Crystal, Case, Theory, Result
first transition state of the Si-N bond-breaking wet-etch reaction between aqueous H₃PO₄ and Si(OH)₃-NHSiH₃ (SiN_x cluster model), "no further explicit waters, etchant at 1 mol/L, associative path; at this point: Si-O forms", ωB97M-V/SMD//B3LYP-D4, Si-N Wiberg bond order (bond to the leaving group) 0.56; IAO charge on the central Si atom 1.91 e; IAO charge on the leaving N -0.95 e; Wiberg index of the developing Si···O bond 0.05
third transition state in the aqueous cleavage of the Si-N bond of Si(NHSiH3)2(NH2)-NH2 (a cluster model of silicon nitride) by HO2⁻ (keeping its O-O bond), "3 further explicit waters, etchant at 1 mol/L, associative path; at this point: Si-N breaks", ωB97M-V/SMD//B3LYP-D4, Si-N Wiberg bond order (bond to the leaving group) 0.19; IAO charge on the central Si atom 1.74 e; IAO charge on the leaving N -0.81 e